| Formula | Symmetry | System | Method | Remark | Result |
|---|---|---|---|---|---|
| Fr$_{2}$ScTlBr$_{6}$ | Fm-3m | neutral $\mathrm{Tl_{i}}$, 30-atom host supercell | TM | doubtful | largest spin moment on one atom 0.246 μB |
| ZrO2 | P42/nmc | Re substituting for Zr, 1 in 16 | hybrid DFT (HSE06) | - | substitution energy 8.27 eV |
| Hf$_{5}$Si$_{3}$ | P6$_{3}$/mcm | $\mathrm{In_{Si}}$, substituted fraction x = 1/12 | DFT (r2SCAN) | - | lattice constant a 7.902 Å; lattice constant c 5.510 Å; mean distance from the doped site to its 11 nearest neighbours 2.958 Å; change in volume per atom 1.672 % |
| Sc$_{6}$Se$_{5}$S (010) surface | C2/m | d$_{slab}$ = 11.4 Å | r²SCAN-L | - | density of states within about 0.2 eV of the Fermi level 0.356 states/eV per atom |